DFT results

We ran HSE on a Na dopant on an Al site in α-AlF3 (remark: this charge state isn't settled) and found that its Na–F nearest-neighbour bond length for charge -1 is 1.99 Å, its off-centre displacement of the Na atom at charge -1 is 0.33 Å, its Na–F nearest-neighbour bond length for charge -2 is 2.07 Å and its off-centre displacement of the Na atom at charge -2 is 0.00 Å. When a Na dopant on a Ca site in CaF2 (Fm-3m) is calculated with r²SCAN, the Na–F nearest-neighbour bond length for charge 0 is 2.26 Å and the off-centre displacement of the Na atom at charge 0 is 0.23 Å. When a Na dopant on an Y site in rhombohedral YOF (R-3m) is calculated with DD-RSH-CAM (remark: this charge state isn't settled), the Na–F nearest-neighbour bond length for charge +2 is 2.15 Å, the off-centre displacement of the Na atom at charge +2 is 0.60 Å, the Na–F nearest-neighbour bond length for charge +1 is 2.16 Å, the off-centre displacement of the Na atom at charge +1 is 0.51 Å, the Na–O nearest-neighbour bond length for charge 0 is 2.14 Å and the off-centre displacement of the Na atom at charge 0 is 0.47 Å.